DFT results

When YSc2InN4 (space group P2/m) is calculated with r2SCAN meta-GGA, the E_form is -1.56 eV/atom.